DFT results

Compound & Space group & Method & Formation energy [eV/atom] & experiment \\
\hline
TlBa$_4$SbO$_8$ & Cmmm, orthorhombic & DFT (r2SCAN) & -2.37 & - \\
LiOH·H$_2$O & C2/m, monoclinic & r2SCAN+rVV10 & -1.39 & formation enthalpy = -790.5 kJ/mol for LiOH(H2O) (298 K) \\